Task: estimate the optB86b-vdW result for La4P3Se [I4/mmm].
Answer: mean atomic volume 27.4 Å³ per atom

Task: estimate the MACE-MPA-0 (machine-learned potential) result for Mg2Zn2STe3 [Cm].
Answer: G_VRH 17.40 GPa, isotropic Young's modulus in the Voigt–Reuss–Hill (VRH) scheme 45.93 GPa, ν_VRH 0.320, isotropic aggregate VP 3.953 km s⁻¹, transverse elastic wave velocity in the polycrystal 2.036 km s⁻¹ and Debye temperature derived from elastic moduli 220.0 K